Computed values

Ga₅AlN₆ (space group #8) (+2.4% biaxial strain parallel to (001)) was studied in GFN1-xTB (tight binding), where its strain-induced change in total energy equals 9.391 meV atom⁻¹ and its half-trace of the in-plane stress tensor (compression negative) equals 4.667 GPa.
ordered In₀.₅Al₀.₅N (space group #31) (at a pressure of 4.5 GPa) was studied in HSE03, where its calculated Eg equals 1.96 eV. In the lab, In0.5Al0.5N (alloy, wurtzite, P63mc) shows an optical gap of 2.56 eV (film, sputtered on sapphire, degenerate n-type 10^20-10^21 cm-3, Burstein-Moss shifted).
Ti₂MoCo (space group #123) was studied in DFT (PBEsol), where its E_form equals -0.26 eV/atom.
A free-standing 2D crystal of ordered Cd₀.₅Zn₀.₅Cl₂ (under an in-plane biaxial strain of +2.4%) was studied in MACE-MPA-0 (machine-learned potential), where its lowest zone-center optical phonon frequency (negative if imaginary) equals 32.40 cm^-1.